Simulation summary

Formula; Symmetry; Case; Functional; Volume [Å³ per atom]
CuBiBr2I2; P2/m; at 6 GPa; PBE+D3(BJ); 26.8